Simulation summary

Crystal, Space group, Case, Method, Result
Mg₂Cd₃SeTe₄, #160, "+2.4% biaxial strain parallel to (101̄0), zero out-of-plane strain", PBEsol, ΔE vs. the undeformed cell 10.22 meV/atom; direction-averaged in-plane stress σip (positive for tension) 1.998 GPa
InAl4P5, R3m, +1% biaxial strain in the (0001) plane, r²SCAN, ΔE vs. the undeformed cell 2.479 meV/atom; direction-averaged in-plane stress σip (positive for tension) 1.833 GPa
Sr₂ZnO₃, #62, under biaxial strain of -1% in the (100) plane, r²SCAN, ΔE vs. the undeformed cell 1.470 meV/atom; direction-averaged in-plane stress σip (positive for tension) -1.637 GPa
WO3, Pbcn, +1% uniaxial strain along [100], CHGNet 0.3.0 (machine-learned potential), ΔE vs. the undeformed cell 0.908 meV/atom; stress along the uniaxial loading direction (positive for tension) 1.696 GPa
La₃RuZn₂, #123, under biaxial strain of -0.8% in the (001) plane, MACE-MPA-0 (machine-learned potential), ΔE vs. the undeformed cell 0.443 meV/atom; direction-averaged in-plane stress σip (positive for tension) -0.349 GPa
bismuthinite (Bi₂S₃), #62, under biaxial strain of +1.5% in the (100) plane, r²SCAN+D3(BJ)-ATM, ΔE vs. the undeformed cell 2.882 meV/atom; direction-averaged in-plane stress σip (positive for tension) 1.216 GPa
Ga₂Al₃P₄As, #44, under biaxial strain of +1.2% in the (010) plane, LDA, ΔE vs. the undeformed cell 3.187 meV/atom; direction-averaged in-plane stress σip (positive for tension) 2.120 GPa
InAl₂N₃, #156, +1% strain applied along the [0001] axis, PET-OMat-S (machine-learned potential), ΔE vs. the undeformed cell 1.254 meV/atom; stress along the uniaxial loading direction (positive for tension) 3.306 GPa
MgSbO₂F, #11, +2% strain applied along the [001] axis, r²SCAN+rVV10, ΔE vs. the undeformed cell 1.427 meV/atom; stress along the uniaxial loading direction (positive for tension) 1.748 GPa
RbCaH₂F, #123, -0.8% strain applied along the [100] axis, PET-MAD-S 1.6+D3(BJ) (machine-learned potential), ΔE vs. the undeformed cell 0.223 meV/atom; stress along the uniaxial loading direction (positive for tension) -0.530 GPa
InB₃N₄, #215, "+2% biaxial strain parallel to (111), zero out-of-plane strain", GFN1-xTB (tight binding), ΔE vs. the undeformed cell 11.50 meV/atom; direction-averaged in-plane stress σip (positive for tension) 10.76 GPa
NaAg₂InCl₆, #146, under biaxial strain of -4.5% in the (0001) plane, r²SCAN+D3(BJ), ΔE vs. the undeformed cell 14.14 meV/atom; direction-averaged in-plane stress σip (positive for tension) -2.039 GPa
Cs2Ac2SeS3, Pm, +0.8% uniaxial strain along [100], PET-MAD-S 1.6 (machine-learned potential), ΔE vs. the undeformed cell 0.363 meV/atom; stress along the uniaxial loading direction (positive for tension) 0.436 GPa
TiSi₃C₄, #25, under biaxial strain of -0.5% in the (001) plane, GFN1-xTB (tight binding), ΔE vs. the undeformed cell 0.508 meV/atom; direction-averaged in-plane stress σip (positive for tension) -1.450 GPa
Ba₃As₂P₄N₈O₆, #2, +1.2% strain applied along the [001] axis, r²SCAN, ΔE vs. the undeformed cell 0.982 meV/atom; stress along the uniaxial loading direction (positive for tension) 1.892 GPa
Rb₂TlInO₄, #10, under biaxial strain of -1% in the (010) plane, MACE-MPA-0 (machine-learned potential), ΔE vs. the undeformed cell 1.273 meV/atom; direction-averaged in-plane stress σip (positive for tension) -1.232 GPa
Na₄AuIBrCl, #10, -0.8% strain applied along the [001] axis, PBEsol, ΔE vs. the undeformed cell 0.135 meV/atom; stress along the uniaxial loading direction (positive for tension) -0.201 GPa
AgCuSb, #216, under biaxial strain of -3% in the (001) plane, PET-OMAD-S (machine-learned potential), ΔE vs. the undeformed cell 8.552 meV/atom; direction-averaged in-plane stress σip (positive for tension) -2.467 GPa
LiIrSe₂, #166, under biaxial strain of -1.5% in the (112̄0) plane, LDA, ΔE vs. the undeformed cell 2.780 meV/atom; direction-averaged in-plane stress σip (positive for tension) -1.742 GPa
Cu3TaS3Te, R3m, +1.12% shear strain between [0001] and [1-100], PBEsol, ΔE vs. the undeformed cell 0.293 meV/atom; shear component of the stress tensor 0.396 GPa
MgB₂C₂, #58, sheared by +3.6% between the [010] and [001] axes, CHGNet 0.3.0 (machine-learned potential), ΔE vs. the undeformed cell 1.260 meV/atom; shear component of the stress tensor 1.270 GPa
CdB₂O₄, #66, +0.8% strain applied along the [100] axis, PBEsol, ΔE vs. the undeformed cell 0.831 meV/atom; stress along the uniaxial loading direction (positive for tension) 3.560 GPa
ε-InSe, -, under biaxial strain of +2.4% in the (0001) plane, r²SCAN+D3(BJ), ΔE vs. the undeformed cell 8.456 meV/atom; direction-averaged in-plane stress σip (positive for tension) 1.873 GPa
BaCaBeSb2, Cmc21, -0.8% biaxial strain in the (100) plane, PBEsol, ΔE vs. the undeformed cell 0.824 meV/atom; direction-averaged in-plane stress σip (positive for tension) -0.576 GPa